Calculated properties

Crystal & Case & Theory & Remark & Result \\
\hline
anatase-phase TiO$_2$ (space group I41/amd) with 6.25% of the Ti atoms replaced by Ta (1.8×10²¹ cm⁻³) & periodic array of neutral dopants, at the undoped r2SCAN lattice, no spin-orbit coupling & LAK on r²SCAN geometries & the same calculation in HSE06 missed its lab check & E$_F$ − E$_V$ 3.331 eV; m*$_{opt}$ (electrons) 1.13 m₀; bare free-carrier plasmon energy 1.49 eV \\
arsenic-doped R3m InGaZnO$_4$ with a dopant concentration of 1.4×10²¹ cm⁻³ (11.1% of the zinc sites) & crystal with Ga and Zn in separate layers, periodic array of neutral dopants, at the undoped r2SCAN lattice, site symmetry 1, no spin-orbit coupling & r²SCAN & the same calculation in HSE06 missed its lab check; another form is close in energy, and other methods may prefer it & E$_F$ − E$_V$ 3.096 eV; doping-induced increase in optical bandgap 1.360 eV; m*$_{opt}$ (electrons) 0.498 m₀; bare free-carrier plasmon energy 1.94 eV \\
anatase TiO2 (I41/amd) with H on 0.781% of the O sites (4.6×10²⁰ cm⁻³) & periodic array of neutral dopants, at the undoped r2SCAN lattice, no spin-orbit coupling & r²SCAN & the same calculation in HSE06 missed its lab check & E$_F$ − E$_V$ 2.797 eV; m*$_{opt}$ (electrons) 0.814 m₀; bare free-carrier plasmon energy 0.880 eV \\
rutile GeO2 (P42/mnm) with Cl on 3.12% of the O sites (2.2×10²¹ cm⁻³) & periodic array of neutral dopants, at the undoped r2SCAN lattice, no spin-orbit coupling & TASK on r²SCAN geometries & the same calculation in HSE06 missed its lab check & E$_F$ − E$_V$ 4.711 eV; doping-induced increase in optical bandgap 1.644 eV; m*$_{opt}$ (electrons) 0.620 m₀; bare free-carrier plasmon energy 2.23 eV \\
ZnTe (F-43m) with Al on 3.12% of the Zn sites (5.6×10²⁰ cm⁻³) & periodic array of neutral dopants, at the undoped r2SCAN+rVV10 lattice, no spin-orbit coupling & HSE06 on r²SCAN geometries & this method missed its lab check; the sampled k-points may miss some valleys & E$_F$ − E$_V$ 2.865 eV; doping-induced increase in optical bandgap 0.648 eV; m*$_{opt}$ (electrons) 0.248 m₀; bare free-carrier plasmon energy 1.76 eV \\
Zn$_2$SnO$_4$ (P$_{4122}$) with Ti at 3.12% of the Zn positions and a dopant density of 7.7×10^20 cm^-3 & periodic array of neutral dopants, site beside 6 O, at the undoped r2SCAN lattice, no spin-orbit coupling & r²SCAN & the same calculation in HSE06 missed its lab check & E$_F$ − E$_V$ 2.981 eV; doping-induced increase in optical bandgap 0.970 eV; m*$_{opt}$ (electrons) 0.418 m₀; bare free-carrier plasmon energy 1.60 eV \\